* YUO4 [P4/mmm], +2.4% biaxial strain in the (001) plane, other dimensions held: HSE06 (remark: doubtful) calculated electronic band gap 0.00 eV
* HfScSrBaO6 [F-43m]: HSE06 calculated electronic band gap 0.00 eV
* ordered Ta0.5Nb0.5Sn2 [I422], +4.5% biaxial strain in the (110) plane: HSE12s calculated electronic band gap 0.00 eV
* AlBiO3 [Pcca]: HSE06 calculated electronic band gap 3.55 eV
* CsHgGaF6 [P312], +4.5% shear strain between [11-20] and [1-100]: MGGAC calculated electronic band gap 4.31 eV
* Ge3Si6C [R3m], +1% biaxial strain in the (0001) plane: HLE17 calculated electronic band gap 0.00 eV
* gamma-palladous chloride [P21/c]: MN15 calculated electronic band gap 4.22 eV
* strontium [Im-3m], -1.5% biaxial strain in the (111) plane: r2SCAN+rVV10 calculated electronic band gap 0.00 eV [measured: unstrained Sr (fcc, Fm-3m): band gap 0 eV (a metal, no gap)]
* KYHfTiO6 [F-43m], at 2 GPa: PBE0 calculated electronic band gap 4.54 eV
* Nb3Hf4C6 [R-3m]: SOGGA11 calculated electronic band gap 0.00 eV
* ZnHgSi2O6 [P3m1]: HSE06 calculated electronic band gap 1.09 eV
* Fe2TeSeS2 [Pm]: HSE06 (remark: doubtful) calculated electronic band gap 0.34 eV
* Nb3Mo3PbGe [R3], +1% uniaxial strain along [0001]: HSE06 calculated electronic band gap 0.00 eV
* indium orthovanadate-V, +2% biaxial strain in the (100) plane: PBE0 calculated electronic band gap 3.62 eV
* CuTl2Cl2Br2 [I4/mmm], +2% biaxial strain in the (110) plane, other dimensions held: PBEsol+DMFT calculated electronic band gap 0.00 eV
* In4Pt4Co4Zr3Hf [P-43m], spins tetrahedral: HISS calculated electronic band gap 0.00 eV